low-cristobalite SiO2(101) carrying 4.9 single silanol (≡Si–OH) sites per nm², etch step (*O)3SiF + HCl(g) + NH3(g) → (*O)2SiClF + *OH + NH3(g) (HCl breaking the Si-O back bond, with NH3 as the proton's relay), 1.63 nm² supercell | HSE06-D3(BJ)//r2SCAN+rVV10 with a ωB97M-V cluster correction (remark: not checked against measurements; a proton is already shared or passed in the adsorbed state) | simultaneous adsorption energy of both reactant molecules (below zero when bound): -1.93 eV